| crystal | symmetry | system | method | remark | result |
|---|---|---|---|---|---|
| tantalum cluster (n = 5) on a monolayer MoSe$_2$ support | - | lowest-lying isomer found, unreacted with the support | PBEsol | the same calculation in r2SCAN+rVV10 missed its lab check; a larger cell may hold a lower, longer shape; rests on an intact structure that is metastable against reacting with the surface | binding energy per atom against isolated adatoms (positive if bound) 3.13 eV; energy per atom relative to the bulk metal 2.96 eV; binding energy per atom against free atoms (positive if bound) 5.97 eV; energy to split into adsorbed clusters of 3 and 2 atoms 5.54 eV |
| sandwich of non-crystalline SiO$_2$ between ruthenium (0001) slabs enriched in oxygen by 1.1 atoms per nm² | - | added Al atom (bonded to 1 O at 1.88 Å and 8 Ru at 2.68 to 2.86 Å; in the electrode's outer plane) at Al on Ru's site (in the electrode's outer plane) in a stack | r2SCAN | one small model of the interface | Bader charge of Al (ground state) 1.88 e |
| antipolar o-HfO$_2$ (210) film (Pbca, freestanding, 8 cation layers thick) | - | H$_2$O adsorbed on both surfaces at 3 per 73 Å² each, indexed to lattice parameters 10.0, 5.2 and 5.0 Å | r2SCAN on r2SCAN+rVV10 geometries | not checked against measurements | energy relative to the bulk monoclinic (P21/c) phase and free H2O at 0 K 189.7 meV per cation; energy of the crystal that it was cut from relative to the bulk monoclinic (P21/c) phase 44.1 meV per cation |
| initially bare Cu(111), then modified (added O: 6.1 per nm²) | - | recoil ejection of CuO from the surface, kick along the outward normal to the group CuO as a whole with ligands that it shared with its neighbours, which has 9 Cu-Cu and 2 O-Cu bonds to the surface and whose Cu lies 1.13 Å below the highest atom, 0.66 nm² cell at 0 K, one trajectory after a recoil of 7.654 eV | r2SCAN molecular dynamics | - | rise of the CuO (at 125.3 fs) 3.52 Å; rise of the CuO (at 165.8 fs) 4.00 Å |
| ferroelectric NbLiO$_3$ | - | substitutional bismuth on the lithium site (BiLi), chemical potentials referenced to the elemental phases | r2SCAN with HSE06 band edges | not checked against measurements | formation energy with Fermi level in mid gap 2.37 eV; most stable charge with Fermi level in mid gap 2 e |
| CH$_4$ adsorbed on a bare ZrN(100) slab | - | undissociated, 0.73 molecules/nm² | r2SCAN+rVV10 | this method missed its lab check; the program warned about an electronic state | adsorption energy (negative if bound) -0.29 eV |
| GaSb | F$\bar{4}$3m | pulled along [111] under a steady isostatic pressure of 8 GPa, otherwise free to deform, stress and strain zeroed after pressurization | r2SCAN | - | true tensile stress (at 15% tensile strain) 15.8 GPa; true tensile stress (at 17.5% tensile strain) 16.9 GPa; true tensile stress (at 20% tensile strain) 17.3 GPa; true tensile stress (at 22.5% tensile strain) 17.3 GPa; true tensile stress (at 25% tensile strain) 16.7 GPa |
| decomposition of MoOI* into MoI* and O* over the Mo/Si-terminated (110) facet of MoSi$_2$ in its tetragonal phase | - | - | harmonic transition-state theory on rev-vdW-DF2 | this method missed its lab check on barriers; the saddle has no imaginary mode on a rigid slab | log10 of the forward rate constant in s⁻¹ (200 °C) 0.4; log10 of the forward rate constant in s⁻¹ (300 °C) 2.5; log10 of the forward rate constant in s⁻¹ (400 °C) 4.0; log10 of the backward rate constant in s⁻¹ (300 °C, per site at unit coverages) 9.1 |
| 4H-SiC | P6$_3$mc | substitutional vanadium on the silicon site adjacent to substitutional arsenic on the silicon site, first defect on the hexagonal (h) and second on the cubic (k) Si site, net magnetic moment 0 μB when the charge is +2 and 1 μB when it is +1 | HISS | the pair isn't bound at some charges; such values missed their lab check | relaxation energy (charge +2, from the geometry of charge +1) 0.38 eV; Huang Rhys factor (charge +2, from the geometry of charge +1) 4.5; effective phonon energy (charge +2, along the +2/+1 configuration coordinate) 76 meV; relaxation energy (charge +1, from the geometry of charge +2) 0.39 eV; Huang Rhys factor (charge +1, from the geometry of charge +2) 4.7; effective phonon energy (charge +1, along the +2/+1 configuration coordinate) 75 meV |
| Ga3AlP4 | P-43m | Ca on Al's site, an ordered alloy | r2SCAN with HSE06 band edges + a polaron self-interaction correction | not converged with the cell's size; may be too deep; this method missed its lab check | transition level above valence band (0/-1) 0.42 eV; transition level below conduction band (0/-1) 1.86 eV |
| amorphous Ga-Zn oxide (Ga:Zn = 2:1) | - | Zn atom (with a share of the trapped electrons; neighbours O at 2.03, 2.06 and 2.44 Å; nearest metal Ga at 2.43 Å; 1.74 Å from the defect) at an O vacancy (charge 0; the missing O was bonded to 2 Ga and 1 Zn; nearest metals Ga at 1.7 Å, Zn at 1.7 Å, Ga at 2.4 Å, Ga at 3.2 Å and Ga at 3.5 Å) | r2SCAN | such values missed their lab check; a learned potential made the glass; the sign means little, as η is near 1 | quadrupole coupling C_Q of ⁶⁷Zn 20.8 MHz; field-gradient asymmetry η 0.93 |
| amorphous InGaZnO4 with 6.9 OH per nm² | - | reaction O-H* + GaMe3 → O-GaMe2* + CH4 (first ligand exchange), 1.16 nm² cell | r2SCAN+rVV10 | one patch of a glass that a learned potential made | highest occupied level of the slab (after the step, with any gaseous product gone, relative to vacuum) -6.00 eV; lowest unoccupied level of the slab (after the step, with any gaseous product gone, relative to vacuum) -4.17 eV; change in the cell's outward dipole (after the step, with any gaseous product gone, from the surface before the step) -0.11 e Å |
| α-cristobalite SiO$_2$(101) with a single-silanol density of 4.9 nm⁻² | - | band of the antisymmetric C-H stretch of CH3 bonded to N (the lower in wavenumber of 2 such; 5 modes per cell) at the reacting site after the step La-O-H* + Hf(NMe2)4 → La-O-Hf(NMe2)3* + HNMe2 (earlier: LaCp3 binds at O-H and loses Cp as CpH, then H2O replaces the grafted group's Cp with OH, releasing CpH (twice)), computational cell 1.6 nm² in area | rev-vdW-DF2 | other bonds also changed, which the equation doesn't show; the product may have lower forms | mean length of the stretching bonds 1.111 Å |
| the reaction MoHCp2* → MoCp2* + H* on Si-terminated Mo5Si3(110) | - | - | rev-vdW-DF2 | - | Mo-H distance in the transition state (breaking bond) 2.32 Å; magnitude of the transition state's imaginary frequency (rigid slab) 975 cm-1; net Bader charge on the adsorbate in the transition state -0.32 e; zero-point correction to the forward barrier -0.11 eV |
| CCO on the (111) surface of rhodium precovered with 3.0 CHC species per nm² | - | slab area 1.01 × 10⁻¹⁴ cm² per cell | r2SCAN+rVV10//rev-vdW-DF2 | the same calculation in rev-vdW-DF2 missed its lab check on clean surfaces; the slab's lower magnetic state isn't used | formation energy (against CH4(g), H2O(g) and H2(g)) 3.28 eV; change in adsorption energy from the clean surface (positive if weaker) 0.15 eV |
| amorphous In-Ga-O with In:Ga = 1:1 | - | Ga atom (bonded to 4 O; 3.64 Å from the defect) at interstitial H (charge -1; as H on metal; nearest metals Ga at 1.7 Å, In at 1.8 Å, Ga at 2.7 Å, In at 3.1 Å and Ga at 3.3 Å) | HSE06 on r2SCAN geometries | such values missed their lab check; a learned potential made the glass; usually not the lowest form at this charge; includes a lasting rearrangement of the glass; the sign means little, as η is near 1 | quadrupole coupling C_Q of ⁷¹Ga -21.8 MHz |